Simulation summary

| Formula | Symmetry | Functional | Result |
|---|---|---|---|
| TiCeBa4O8 | Cmmm | DFT-HSE06 | theoretical smallest direct band-gap energy Eg,dir 4.23 eV |
| GaY2As | Cmcm | DFT-r2SCAN | V/N 25 Å³ per atom |